InGa$_3$N$_4$ [No. 186], gap: G0W0, wavelength: 589, thickness: 500
functional: r²SCAN with spin-orbit coupling, by independent particles and with the shift to G0W0's gap, at 589 nm
index of refraction at λ = 589 nm with spin–orbit interaction (if hν is below the direct bandgap): 2.43
birefringence Δn at 589 nm for a photon energy below the direct gap with spin-orbit coupling included: 0.016